Relaxed structures from a DFT study of interstitial H at the Ga core of the Frank partial of vacancy type in GaAs (F-43m)

They can include metastable forms and reference structures, such as a clean host or a free molecule. Learned potentials proposed many of the starting structures, and made any amorphous part.

The defect in the dipole's cell (As308Ga308H, charge -1), relaxed in r2SCAN:
617
Lattice="21.3215 -21.2769 -1.8854 20.0624 21.2769 1.9412 0 0 16.0337" pbc="T T T"
As 23.98 -11.853 0.05
Ga 26.301 -11.004 0.028
As 26.317 -8.537 0.033
Ga 28.573 -7.548 0.008
As 33.081 -7.475 0.033
Ga 7.862 -6.639 0.043
As 28.559 -5.118 0.023
Ga 23.993 -4.519 0.041
As 7.911 -4.169 0.031
Ga 30.771 -4.078 0.034
As 35.304 -3.739 0.05
Ga 10.273 -3.616 -0.032
Ga 3.355 -2.953 0.03
H 30.731 -2.445 0.049
As 23.979 -2.091 0.04
Ga 29.306 -1.489 0.039
Ga 26.253 -1.263 0.018
As 3.498 -0.467 0.042
As 37.724 -0.35 0.049
As 19.11 -18.336 0.091
Ga 21.494 -17.57 0.093
As 21.588 -15.105 0.072
Ga 23.945 -14.32 0.06
Ga 16.947 -14.094 0.077
As 17.001 -11.631 0.07
Ga 19.346 -10.943 0.064
Ga 12.425 -10.404 0.077
As 19.375 -8.496 0.062
As 12.44 -7.949 0.089
Ga 21.697 -7.749 0.052
Ga 14.808 -7.39 0.059
Ga 35.279 -6.267 0.051
As 21.699 -5.309 0.053
As 14.838 -4.959 0.06
Ga 17.183 -4.328 0.067
Ga 37.655 -2.847 0.055
As 17.214 -1.91 0.089
Ga 19.523 -1.172 0.069
Ga 12.692 -0.593 0.094
Ga 14.951 2.114 0.216
As 12.594 1.738 0.869
Ga 9.473 7.571 1.786
As 7.358 6.191 1.938
As 14.096 7.648 1.924
As 9.536 10.027 1.875
As 16.31 11.023 1.949
Ga 11.695 11.319 1.912
Ga 27.459 -14.278 2.034
As 27.475 -11.775 2.04
Ga 29.689 -10.616 2.012
As 29.765 -8.156 2.035
Ga 25.156 -7.737 2.038
As 25.155 -5.285 2.038
Ga 27.423 -4.361 2.046
As 4.505 -3.833 2.032
Ga 6.892 -3.163 2.034
As 27.655 -1.936 2.041
As 7.169 -0.649 2.023
As 34.084 -0.305 2.044
Ga 4.812 0.323 2.021
Ga 31.908 1.032 2.036
As 22.983 1.188 2.047
Ga 25.311 1.933 2.036
As 4.967 2.825 2.01
As 32.168 3.504 2.033
Ga 7.373 3.614 2.017
Ga 34.549 4.043 2.025
As 25.302 4.346 2.025
As 18.536 4.523 2.044
Ga 27.647 4.917 2.02
Ga 20.825 5.303 2.026
As 34.655 6.528 2.012
As 27.722 7.354 2.004
As 20.845 7.743 1.993
Ga 30.1 7.862 2.007
Ga 23.161 8.476 1.996
Ga 16.339 8.581 1.963
As 30.12 10.321 1.999
As 23.188 10.921 1.982
Ga 25.527 11.602 1.988
Ga 18.615 11.866 1.964
As 25.561 14.051 1.977
As 18.641 14.322 1.955
Ga 20.98 15.105 1.966
As 21.049 17.566 1.958
As 22.681 -18.4 2.102
Ga 17.938 -17.487 2.094
As 25.119 -15.138 2.067
As 18.064 -15.007 2.08
Ga 20.425 -14.269 2.077
As 20.482 -11.806 2.067
As 13.543 -11.335 2.071
Ga 22.819 -11.031 2.055
Ga 15.895 -10.715 2.074
As 22.846 -8.574 2.052
As 15.917 -8.265 2.074
As 8.954 -7.567 2.054
Ga 18.264 -7.622 2.067
Ga 11.303 -6.964 2.064
Ga 31.927 -6.85 2.074
As 18.284 -5.187 2.072
As 11.317 -4.481 2.07
Ga 20.598 -4.454 2.061
As 31.981 -4.359 2.102
Ga 13.725 -4.114 2.066
Ga 34.094 -2.941 2.056
As 20.632 -2.018 2.068
As 13.688 -1.719 2.075
Ga 22.919 -1.236 2.061
Ga 16.063 -1.076 2.083
Ga 38.96 0.459 2.052
As 16.25 1.314 2.093
Ga 18.518 2.092 2.063
Ga 13.994 5.255 2.127
As 11.569 4.745 2.534
As 12.739 1.499 3.385
As 10.849 6.883 3.663
Ga 29.519 -1.682 3.913
Ga 12.901 8.271 3.906
As 12.898 10.701 3.926
As 15.156 14.246 3.943
As 17.514 17.6 3.95
As 19.976 20.88 3.949
Ga 26.277 -11.021 4.045
As 26.284 -8.562 4.045
As 12.443 -7.937 4.045
Ga 28.519 -7.565 4.031
As 28.525 -5.171 4.042
Ga 30.579 -3.84 4.038
Ga 3.356 -2.956 4.028
As 3.503 -0.471 4
Ga 1.166 0.402 3.996
As 30.561 0.499 4.027
Ga 35.37 0.512 4.038
Ga 15.036 2.109 4.028
As 8.55 2.619 4.045
As 35.622 3.049 4.032
Ga 3.748 3.661 3.995
As 28.733 4.096 4.04
As 21.912 4.455 4.038
Ga 31.119 4.483 4.046
Ga 24.223 5.184 4.042
Ga 17.43 5.345 4.046
As 31.204 6.942 4.021
Ga 33.569 7.48 4.02
As 24.271 7.617 4.001
As 17.439 7.778 3.987
Ga 26.611 8.271 3.987
Ga 19.736 8.586 3.998
As 26.64 10.707 3.986
As 19.75 11.035 3.975
Ga 29.013 11.25 3.999
Ga 15.135 11.767 3.953
Ga 22.076 11.796 3.983
As 22.121 14.253 3.972
Ga 24.474 14.969 3.983
Ga 17.472 15.131 3.956
Ga 19.878 18.402 3.958
As 19.11 -18.339 4.102
Ga 21.494 -17.576 4.107
As 21.582 -15.112 4.085
Ga 23.937 -14.331 4.075
Ga 16.941 -14.104 4.082
As 23.963 -11.866 4.063
As 16.999 -11.639 4.074
Ga 19.345 -10.947 4.072
Ga 12.432 -10.392 4.06
As 19.377 -8.498 4.069
Ga 21.7 -7.751 4.059
As 33.106 -7.506 4.07
Ga 14.807 -7.37 4.084
Ga 7.855 -6.635 4.058
Ga 35.291 -6.269 4.062
As 21.705 -5.31 4.061
As 14.83 -4.933 4.094
Ga 24.001 -4.522 4.051
Ga 17.18 -4.325 4.078
As 7.896 -4.162 4.062
As 35.308 -3.739 4.06
Ga 37.656 -2.848 4.068
As 24.002 -2.095 4.07
As 17.218 -1.906 4.071
Ga 26.29 -1.286 4.05
Ga 19.527 -1.164 4.066
Ga 12.692 -0.785 4.133
As 37.723 -0.351 4.055
Ga 8.241 0.117 4.147
As 26.386 1.114 4.056
As 19.555 1.266 4.094
Ga 21.858 2.02 4.052
As 15.169 4.501 4.087
Ga 10.263 -3.641 4.175
Ga 11.025 3.094 4.25
As 10.339 -1.221 4.815
Ga 28.612 1.795 4.789
Ga 9.559 7.333 5.787
As 9.599 9.879 5.833
As 7.346 6.155 5.901
As 13.996 7.518 5.94
Ga 11.701 11.284 5.938
Ga 27.493 -14.298 6.048
As 27.489 -11.792 6.036
Ga 29.719 -10.658 5.958
As 29.777 -8.183 6.005
Ga 31.9 -6.78 6.039
Ga 27.426 -4.357 6.046
As 31.905 -4.271 6.042
As 4.47 -3.848 6.041
As 27.755 -1.934 6.026
As 34.138 -0.338 6.049
Ga 4.664 0.345 6.03
Ga 31.939 0.868 6.036
Ga 25.226 1.903 6.04
As 4.95 2.828 5.999
As 32.155 3.412 6.032
Ga 7.373 3.608 6.017
Ga 34.524 4.021 6.034
As 25.338 4.336 6.031
Ga 27.67 5.048 6.02
Ga 20.807 5.294 6.042
As 34.648 6.511 6.025
As 27.708 7.449 6.01
As 20.857 7.736 5.998
Ga 30.101 7.886 6.017
Ga 16.251 8.513 5.981
Ga 23.17 8.478 6.002
As 30.127 10.339 6.008
As 23.189 10.921 5.989
As 16.287 10.977 5.962
Ga 25.532 11.583 5.996
Ga 18.594 11.844 5.975
As 25.56 14.038 5.989
As 18.631 14.307 5.964
Ga 20.972 15.097 5.972
As 21.048 17.561 5.963
As 22.693 -18.4 6.114
Ga 17.934 -17.487 6.102
As 25.136 -15.14 6.075
As 18.059 -15.006 6.089
Ga 20.418 -14.27 6.086
As 20.478 -11.807 6.077
As 13.534 -11.315 6.077
Ga 22.813 -11.031 6.067
Ga 15.894 -10.728 6.078
As 22.842 -8.574 6.064
As 15.92 -8.284 6.076
Ga 25.151 -7.738 6.051
As 8.967 -7.571 6.061
Ga 18.264 -7.626 6.075
Ga 11.352 -7.091 6.077
As 25.159 -5.289 6.05
As 18.284 -5.192 6.078
As 11.403 -4.663 6.083
Ga 20.598 -4.456 6.067
Ga 13.737 -4.01 6.101
Ga 6.834 -3.163 6.063
Ga 34.08 -2.953 6.057
As 20.617 -2.022 6.082
As 13.834 -1.566 6.141
Ga 22.92 -1.251 6.077
Ga 16.179 -1.033 6.087
As 6.919 -0.632 6.083
Ga 38.968 0.455 6.06
As 22.936 1.175 6.057
As 16.049 1.369 6.134
Ga 18.383 2.11 6.081
As 18.505 4.536 6.07
Ga 13.897 5.071 6.074
As 12.104 3.431 6.384
As 10.37 -1.185 7.341
Ga 28.622 1.814 7.268
As 10.704 6.862 7.843
Ga 12.836 8.187 7.941
As 12.888 10.644 7.945
Ga 26.288 -11.023 8.045
As 26.292 -8.566 8.05
Ga 28.542 -7.598 8.024
As 33.078 -7.46 8.048
As 28.529 -5.194 8.039
As 7.91 -4.168 8.049
Ga 10.273 -3.616 7.985
Ga 3.357 -2.953 8.047
Ga 26.377 -1.234 8.04
Ga 8.326 0.214 7.963
Ga 1.165 0.403 8.035
As 30.546 0.488 8.035
As 26.402 1.15 8.036
As 8.581 2.826 8.044
As 35.619 3.044 8.038
Ga 3.768 3.661 8.005
As 28.735 4.114 8.008
As 21.917 4.456 8.041
Ga 31.123 4.479 8.017
Ga 24.226 5.188 8.016
As 31.207 6.94 8.017
Ga 33.567 7.494 8.023
As 24.268 7.62 8.013
As 17.449 7.778 7.981
Ga 26.609 8.266 8.031
Ga 19.743 8.583 7.992
As 26.637 10.702 8.011
As 19.751 11.031 7.98
Ga 29.006 11.25 8.01
Ga 15.117 11.752 7.959
Ga 22.076 11.791 7.99
As 15.154 14.239 7.956
As 22.113 14.247 7.98
Ga 24.461 14.959 7.987
Ga 17.471 15.128 7.966
As 17.519 17.6 7.959
Ga 19.887 18.405 7.967
As 20.002 20.884 7.957
As 19.109 -18.339 8.107
Ga 21.493 -17.573 8.11
As 21.583 -15.11 8.089
Ga 23.94 -14.328 8.076
Ga 16.943 -14.098 8.093
As 23.97 -11.865 8.066
As 17 -11.633 8.087
Ga 19.346 -10.943 8.081
Ga 12.425 -10.404 8.093
As 19.379 -8.494 8.079
As 12.44 -7.949 8.105
Ga 21.701 -7.745 8.069
Ga 14.808 -7.39 8.075
Ga 7.862 -6.638 8.06
Ga 35.279 -6.262 8.068
As 21.711 -5.301 8.07
As 14.838 -4.96 8.077
Ga 24.013 -4.526 8.058
Ga 17.183 -4.329 8.083
Ga 30.578 -3.86 8.05
As 35.295 -3.736 8.066
Ga 37.648 -2.849 8.072
As 24.09 -2.094 8.056
As 17.206 -1.91 8.106
Ga 29.518 -1.702 8.059
Ga 19.511 -1.169 8.085
Ga 12.687 -0.592 8.11
As 3.499 -0.467 8.059
As 37.721 -0.352 8.065
Ga 35.366 0.51 8.061
As 19.558 1.261 8.054
Ga 21.858 2.022 8.058
As 15.111 4.515 8.116
Ga 17.386 5.348 8.079
Ga 14.951 2.113 8.233
Ga 10.726 4.358 8.158
As 12.594 1.739 8.887
Ga 9.473 7.573 9.803
As 14.102 7.639 9.94
As 9.535 10.029 9.892
Ga 11.691 11.33 9.929
Ga 29.69 -10.615 10.03
As 29.765 -8.156 10.046
Ga 27.428 -4.363 10.044
As 4.506 -3.833 10.049
Ga 22.944 -1.24 10.044
As 7.17 -0.649 10.04
Ga 4.813 0.324 10.038
Ga 31.875 0.99 10.046
As 4.967 2.825 10.027
As 32.157 3.476 10.034
Ga 7.373 3.615 10.034
Ga 34.539 4.031 10.039
As 25.3 4.354 10.038
Ga 27.648 4.915 10.035
Ga 20.823 5.305 10.043
As 7.358 6.192 9.955
As 34.65 6.519 10.029
As 27.723 7.353 10.02
As 20.844 7.745 10.01
Ga 30.098 7.867 10.021
Ga 23.16 8.478 10.014
Ga 16.342 8.579 9.98
As 30.119 10.324 10.014
As 23.187 10.923 9.999
As 16.315 11.021 9.967
Ga 25.527 11.603 10.004
Ga 18.618 11.865 9.981
As 25.561 14.052 9.994
As 18.645 14.321 9.972
Ga 20.983 15.105 9.983
As 21.053 17.565 9.975
As 22.68 -18.401 10.119
Ga 17.938 -17.487 10.109
As 25.118 -15.139 10.083
As 18.063 -15.007 10.097
Ga 20.423 -14.27 10.094
Ga 27.459 -14.278 10.051
As 20.481 -11.807 10.084
As 27.474 -11.776 10.056
As 13.544 -11.335 10.087
Ga 22.817 -11.033 10.073
Ga 15.896 -10.714 10.09
As 22.844 -8.576 10.071
As 15.918 -8.264 10.091
Ga 25.154 -7.742 10.058
As 8.954 -7.567 10.071
Ga 18.266 -7.62 10.084
Ga 11.303 -6.965 10.08
Ga 31.902 -6.784 10.055
As 25.159 -5.292 10.063
As 18.288 -5.185 10.087
As 11.316 -4.481 10.086
Ga 20.603 -4.45 10.075
As 31.907 -4.279 10.057
Ga 13.724 -4.114 10.083
Ga 6.892 -3.163 10.051
Ga 34.065 -2.937 10.061
As 20.646 -2.014 10.064
As 27.739 -1.937 10.068
As 13.682 -1.719 10.091
Ga 16.055 -1.076 10.098
As 34.076 -0.307 10.056
Ga 38.959 0.457 10.066
As 22.984 1.187 10.059
As 16.249 1.314 10.11
Ga 25.305 1.943 10.059
Ga 18.517 2.095 10.079
As 18.534 4.525 10.061
Ga 13.995 5.249 10.144
As 11.568 4.744 10.551
As 12.739 1.499 11.402
As 10.85 6.882 11.678
Ga 12.904 8.266 11.917
As 12.904 10.694 11.931
Ga 28.519 -7.566 12.04
As 33.105 -7.505 12.033
As 28.526 -5.173 12.05
Ga 3.356 -2.956 12.045
As 3.504 -0.471 12.017
Ga 1.166 0.402 12.012
Ga 15.037 2.107 12.046
As 35.621 3.049 12.047
Ga 3.748 3.66 12.012
Ga 31.119 4.483 12.046
As 31.204 6.942 12.03
Ga 33.57 7.481 12.035
As 24.271 7.618 12.017
As 17.441 7.778 12.005
Ga 26.611 8.271 12.002
Ga 19.737 8.586 12.016
As 26.64 10.707 12.002
As 19.751 11.034 11.993
Ga 29.013 11.25 12.016
Ga 15.137 11.767 11.968
Ga 22.077 11.796 12.001
As 15.16 14.245 11.956
As 22.122 14.253 11.99
Ga 24.474 14.969 12
Ga 17.474 15.13 11.971
As 17.517 17.599 11.961
Ga 19.88 18.402 11.973
As 19.977 20.88 11.964
As 19.109 -18.339 12.118
Ga 21.494 -17.576 12.123
As 21.582 -15.112 12.101
Ga 23.937 -14.331 12.091
Ga 16.946 -14.099 12.099
As 23.963 -11.866 12.08
As 17.002 -11.636 12.092
Ga 26.276 -11.022 12.062
Ga 19.347 -10.944 12.089
Ga 12.432 -10.392 12.076
As 26.284 -8.562 12.065
As 19.378 -8.497 12.087
As 12.443 -7.937 12.061
Ga 21.701 -7.75 12.077
Ga 14.807 -7.37 12.1
Ga 7.855 -6.636 12.076
Ga 35.29 -6.269 12.07
As 21.706 -5.309 12.078
As 14.83 -4.933 12.109
Ga 24.002 -4.521 12.064
Ga 17.18 -4.325 12.092
As 7.896 -4.162 12.08
Ga 30.58 -3.843 12.057
As 35.307 -3.739 12.054
Ga 37.655 -2.848 12.074
As 24.001 -2.093 12.057
As 17.219 -1.906 12.078
Ga 29.523 -1.685 12.144
Ga 26.289 -1.286 12.062
Ga 19.528 -1.164 12.062
As 37.723 -0.351 12.068
As 30.565 0.496 12.067
Ga 35.37 0.512 12.05
As 26.392 1.114 12.062
As 19.556 1.266 12.108
Ga 21.86 2.02 12.066
As 8.55 2.619 12.062
As 28.734 4.096 12.057
As 15.17 4.499 12.106
As 21.912 4.455 12.053
Ga 24.223 5.186 12.059
Ga 17.431 5.345 12.064
Ga 10.263 -3.641 12.192
Ga 12.692 -0.786 12.151
Ga 8.242 0.117 12.165
Ga 11.024 3.094 12.266
As 10.34 -1.222 12.833
Ga 28.615 1.797 12.817
Ga 9.559 7.332 13.804
As 9.598 9.878 13.848
As 7.346 6.155 13.918
Ga 11.701 11.285 13.931
Ga 29.718 -10.66 13.976
As 29.777 -8.184 14.018
Ga 31.925 -6.846 14.024
Ga 27.422 -4.355 14.042
As 31.98 -4.352 14
As 27.675 -1.934 14.047
Ga 4.664 0.345 14.047
Ga 31.974 0.912 14.046
As 4.95 2.828 14.016
As 32.166 3.438 14.034
Ga 7.373 3.608 14.035
Ga 34.535 4.034 14.049
As 25.341 4.332 14.043
Ga 27.67 5.052 14.034
As 34.653 6.52 14.042
As 13.997 7.518 13.955
As 27.709 7.452 14.025
As 20.858 7.734 14.016
Ga 30.103 7.883 14.031
Ga 16.251 8.513 13.998
Ga 23.171 8.476 14.021
As 30.128 10.337 14.023
As 23.189 10.919 14.007
As 16.287 10.977 13.979
Ga 25.532 11.582 14.013
Ga 18.594 11.844 13.992
As 25.561 14.037 14.007
As 18.631 14.307 13.981
Ga 20.972 15.097 13.989
As 21.048 17.561 13.979
As 22.692 -18.399 14.131
Ga 17.935 -17.486 14.119
As 25.137 -15.139 14.092
As 18.062 -15.005 14.107
Ga 20.421 -14.268 14.103
Ga 27.493 -14.299 14.065
As 20.481 -11.805 14.094
As 27.489 -11.791 14.053
As 13.534 -11.313 14.094
Ga 22.816 -11.028 14.085
Ga 15.894 -10.727 14.095
As 22.845 -8.571 14.082
As 15.919 -8.283 14.093
Ga 25.153 -7.732 14.07
As 8.968 -7.573 14.078
Ga 18.262 -7.626 14.091
Ga 11.353 -7.092 14.093
As 25.156 -5.281 14.074
As 18.28 -5.193 14.093
As 11.403 -4.663 14.1
Ga 20.594 -4.46 14.081
Ga 13.738 -4.01 14.117
As 4.469 -3.848 14.058
Ga 6.834 -3.164 14.081
Ga 34.11 -2.957 14.063
As 20.603 -2.025 14.079
Ga 22.895 -1.246 14.061
Ga 16.187 -1.034 14.102
As 6.919 -0.633 14.101
As 34.147 -0.336 14.062
Ga 38.967 0.456 14.075
As 22.941 1.178 14.069
Ga 25.238 1.898 14.057
Ga 18.384 2.108 14.097
As 18.507 4.534 14.087
Ga 13.897 5.071 14.09
Ga 20.809 5.292 14.059
As 13.839 -1.566 14.157
As 16.051 1.367 14.151
As 12.105 3.431 14.4
Ga 28.641 1.821 15.298
As 10.372 -1.185 15.359
As 10.705 6.862 15.86
As 12.882 10.652 15.95
Ga 8.328 0.213 15.981
As 30.621 0.564 16.049
Ga 3.768 3.661 16.022
As 28.733 4.123 16.024
Ga 31.125 4.478 16.035
Ga 24.231 5.18 16.034
As 31.208 6.94 16.034
Ga 33.567 7.497 16.04
As 24.27 7.614 16.03
As 17.448 7.777 15.999
Ga 12.834 8.193 15.953
Ga 26.61 8.266 16.048
Ga 19.742 8.582 16.009
As 26.637 10.701 16.028
As 19.75 11.031 15.998
Ga 29.007 11.247 16.026
Ga 15.114 11.753 15.973
Ga 22.075 11.791 16.007
As 15.149 14.24 15.969
As 22.112 14.246 15.997
Ga 24.46 14.958 16.004
Ga 17.468 15.129 15.981
As 17.515 17.601 15.971
Ga 19.884 18.405 15.982
As 20.001 20.884 15.973
Ga 1.164 0.404 16.052
Ga 35.37 0.511 16.078
As 26.408 1.131 16.053
As 19.561 1.259 16.071
Ga 21.861 2.018 16.075
As 8.582 2.826 16.061
As 35.619 3.048 16.055
As 15.111 4.517 16.134
As 21.92 4.452 16.058
Ga 17.387 5.347 16.096
Ga 10.727 4.357 16.175
